DFT results

[HSE06 hybrid DFT] Au4GaSnSb2 in #139, (100) surface plane, thickness t = 5.6 Å: WF = 4.45 eV
[r2SCAN meta-GGA] Sc2Rh3Ga in #164: lattice parameter a = 4.430 Å, cell parameter along the c axis = 10.85 Å, mass per unit volume = 8.435 g/cm^3, average distance from each atom to its closest neighbor = 2.661 Å, closest atom–atom distance = 2.628 Å
[HISS+SOC] TiSe2 in #166, 2D sheet, 1-layer (remark: doubtful): electron affinity χ = 5.16 eV
[GGA-PBEsol] Mg2Sc2Ag3 in #166, W-for-Sc substitution, 1 out of 8: density of states within about 0.4 eV of the Fermi energy = 0.664 states/eV per atom
[mBEEF] LaTi3O7 in P21/m, S substituting for O (site 5 of 7), 1 in 28 (remark: doubtful: it includes the strain energy of another functional's geometry): ΔE_sub = 4.07 eV
[PBEsol+D3] Rb2CdO2 in Pbcn, (001) surface, 6.3 Å film: electron affinity χ = 0.65 eV
[HISS] ordered Mg0.5Hg0.5S in #8, (010) surface plane, thickness t = 9.4 Å (remark: doubtful: the cell's symmetry or starting geometry may have kept it from a lower structure): electron affinity χ = 3.90 eV
[r2SCAN meta-GGA] FePd3 in I4/mmm, (100) surface, 5.8 Å film: total magnetic moment per atom = 1.14 μ_B/atom
[HSE06 hybrid DFT] ZrCuGe in P4/nmm, (001) surface, 20.0 Å film: WF = 3.04 eV
[r2SCAN meta-GGA] Y6In2O in #225, neutral interstitial O, 36 atoms per supercell, pure elements as reference: defect formation enthalpy ΔHf = -6.91 eV
[GGA-PBEsol] V5S4 in #87, Ag-for-vanadium substitution (12-fold site), 1 out of 15: density of states within about 0.4 eV of the Fermi energy = 0.660 states/eV per atom
[HSE06+D3] InSb3Se2Te4 in Pm: computed bandgap energy = 0.65 eV
[HSE06 hybrid DFT] YbPb in #123, (110) surface plane, thickness t = 5.0 Å (remark: doubtful): density of states within about 0.2 eV of the Fermi energy = 0.383 states/eV per atom
[GGA-PBEsol] LaPbSbO6 in #149, (11-20) surface plane, thickness t = 5.5 Å: electron affinity χ = 5.33 eV
[GGA-PBEsol] Co12Ni3Pd in #187: mass per unit volume = 9.621 g/cm^3, average distance from each atom to its closest neighbor = 2.434 Å, lattice parameter a = 4.958 Å, cell parameter along the c axis = 8.024 Å, mean separation ⟨d⟩ between nickel and its 12 closest neighbors = 2.486 Å, mean separation ⟨d⟩ between palladium and its 12 closest neighbors = 2.502 Å
[OFR2] Ga2AlAs3 in #22 (remark: doubtful: it includes the strain energy of another functional's geometry): formation enthalpy = -0.03 eV per atom
[HSE06 hybrid DFT] Ta5Au in Cmmm: mean atomic volume = 17.8 Å3/atom
[r2SCAN+rVV10] Hf2NbAl in P4/mmm, neutral Nb-on-Al antisite, 32-atom cell: density of states within about 0.4 eV of the Fermi energy = 0.952 states/eV per atom
[AM05] Sr5CaZn6 in #65, (010) surface plane, thickness t = 8.0 Å: computed bandgap energy = 0.00 eV
[GGA-PBEsol] Sr2Ag4BiSb3 in C222, Si substituting for Sb (4-fold site), 1 in 9: density of states within about 0.4 eV of the Fermi energy = 0.261 states/eV per atom
[r2SCAN meta-GGA] ScAuSn in #186, (10-10) surface plane, thickness t = 3.9 Å: density of states within about 0.2 eV of the Fermi energy = 0.973 states/eV per atom
[GGA-PBEsol] Nb2Si3C5 in #156, Ge-for-C substitution (site 3 of 5), 1 out of 20: ΔE_sub = 2.44 eV
[BEEF-vdW] IrAg8 in #139, neutral Ag vacancy (next to 11 Ag and 1 Ir), iridium-rich, 27 atoms/cell (remark: doubtful: it includes the strain energy of another functional's geometry): defect formation enthalpy ΔHf = 0.94 eV
[GGA-PBEsol] InSnSe3 in #2, (001) surface plane, thickness t = 14.4 Å: computed bandgap energy = 0.00 eV